YPdAuAg (space group I4̄m2) was studied in GGA-PBEsol, where its ρ × λ (directional average) equals 16.05 10⁻¹⁶ Ω m², its ρλ figure of merit for basal-plane transport equals 14.67 10⁻¹⁶ Ω m², its ρ × λ parallel to the c axis equals 19.78 10⁻¹⁶ Ω m², its ν_H equals 0.352, its v_L (polycrystal) equals 3.935 km/s and its aggregate shear-wave velocity V_S equals 1.880 km/s.

Within r2SCAN meta-GGA, Al₃NP₂ (space group C222) is found to have a ΔH_f of -0.81 eV per atom.

AlNO₄ (space group P2₁) was studied in r2SCAN meta-GGA (remark: without LO-TO splitting), where its highest phonon wavenumber at q = 0 (without LO–TO splitting) equals 1109 cm⁻¹.

LiPd₂Sn (space group Fm3̄m) (lattice parameters set to ZrPd₂Sn values) was studied in r2SCAN meta-GGA, where its average nearest-neighbour interatomic distance equals 2.855 angstrom and its Li-site bond length averaged over the 8 nearest neighbours equals 2.855 angstrom.

TaSi₂C₃ (space group Imm2) was studied in PET-OMat-S (machine-learned potential), where its volume equals 11.7 Å³ per atom.

HfFeIrAl (space group F4̄3m) was studied in TM (remark: doubtful), where its electron effective mass equals 0.36 m_0.

SbInF₆ (space group R3̄) was studied in PET-MAD-S 1.6+D3(BJ) (machine-learned potential), where its min. optical phonon freq. at Γ (imag. as negative) equals 80.66 cm⁻¹.

Within vdW-DF-cx, Zr₃InB₄ (space group Pmmm) is found to have a density of states N(E) averaged over approximately E_F ± 0.2 eV of 0.332 states/eV per atom.

Cu₂ZrAs₂ (space group P3̄m1) was studied in MACE-MPA-0 (machine-learned potential), where its min. optical phonon freq. at Γ (imag. as negative) equals 75.01 cm⁻¹.

V₆CuPd (space group Pm3̄) was studied in GGA-PBEsol (remark: doubtful), where its λ equals 1.570 and its mean free path of electrons at 300 K equals 0.878 nm.

NiIn₂ (space group Fm3̄m) (lattice parameters set to AuIn₂ values) was studied in HSE06 hybrid DFT, where its total magnetic moment per atom equals 0.08 μB per atom.

Sc₂Te₂Se (space group Cc) was studied in DD-RSH-CAM+SOC, where its calculated bandgap energy equals 1.04 eV.

IrAu₃ (space group Pm3̄m) was studied in WC, where its mean carrier speed at the Fermi energy equals 3.791 10⁵ m/s.

PbZn₃Se₂Te₂ (space group Pm) was studied in GGA-PBEsol (remark: doubtful), where its hole conductivity effective mass (directional harmonic mean) equals 0.493 m_0.

GeSi₃ (space group Cc) (+1.5% [100] uniaxial strain) was studied in r2SCAN meta-GGA, where its longest Si–neighbour distance in the first coordination sphere equals 2.455 angstrom and its average Poisson strain equals -0.261 %.

La₂Co₅PtAl₄ (space group Cmmm) was studied in PET-OMat-S (machine-learned potential), where its ΔH_f equals -0.48 eV per atom.

Within GGA-PBEsol, Sn₃Si₇ (space group I4̄m2) (+1.5% [110] uniaxial strain) is found to have a volume of 23.9 Å³ per atom.

Within HISS, Pb4SnS4Se (space group R-3m) is found to have a calculated bandgap energy of 0.68 eV.

Within GGA-PBEsol, MgTeO₄ (space group I4̄) is found to have a min. optical phonon freq. at Γ (imag. as negative) of 90.44 cm⁻¹, a mean high-frequency relative permittivity of 2.294, a long-wavelength refractive index n_∞ averaged over polarisation directions of 1.515 and an optical anisotropy Δn (n_e − n_o) of 0.012.

Within GGA-PBEsol, MoWGe4 (space group Cmmm) is found to have a volume of 14.9 Å³ per atom.

Within r2SCAN meta-GGA, LaPd₂Al (space group R3̄m) (remark: without LO-TO splitting) is found to have a highest phonon wavenumber at q = 0 (without LO–TO splitting) of 288 cm⁻¹.

Within GGA-PBEsol, IrRu₇ (space group Fm3̄m) is found to have a bulk modulus B of 350 GPa.

Ta₃NbAsBi₃ (space group Cm) was studied in HISS, where its calculated bandgap energy equals 0.00 eV.

Within r2SCANh, NaIBr₂ (space group C2/m) is found to have a calculated bandgap energy of 2.09 eV.

Within HSE06 hybrid DFT, CdHgS₂ (space group Pmn2₁) is found to have a calculated E_g (direct) of 1.209 eV.

AlAgCu₄ (space group F4̄3m) was studied in r2SCAN meta-GGA, where its min. optical phonon freq. at Γ (imag. as negative) equals 66.96 cm⁻¹.

Within GGA-PBEsol, Sn₂Pb₃Se₂Te₃ (space group R3m) is found to have a min. optical phonon freq. at Γ (imag. as negative) of 34.24 cm⁻¹.

Within r2SCAN meta-GGA, Sn₅C (space group P6̄m2) is found to have a density of states N(E) averaged over approximately E_F ± 0.4 eV of 0.308 states/eV per atom.

Sn₅SSe₂Te₂ (space group R3m) was studied in HSE06 hybrid DFT, where its ΔH_f equals -0.32 eV per atom.

MgAl2Si2 (space group P-3m1) was studied in DFT-LDA, where its density of states N(E) averaged over approximately E_F ± 0.2 eV equals 0.191 states/eV per atom.

Within SCAN+rVV10, TaRu2Si (space group P4/mmm) is found to have a ΔH_f of -0.62 eV per atom.

Within HSE06 hybrid DFT, Be3HgTe4 (space group P-43m) is found to have a density of 6.050 g/cm^3, an average nearest-neighbour interatomic distance of 2.516 angstrom, a lattice constant a of 5.873 angstrom and a Hg-site bond length averaged over the 4 nearest neighbours of 2.740 angstrom.